First-principles data

At the ωB97M-V/SMD//B3LYP-D4 level, the second transition state in the aqueous cleavage of the Hf-N bond of Hf(OH)3-NH2 (a cluster model of the oxidised surface of a nitride of Hf) by HF2⁻ (3 further explicit waters, etchant at 1 mol/L, a path on which the metal first binds the new group; at this point: Hf-F forms) shows a WBI(Hf–F, forming) of 0.12.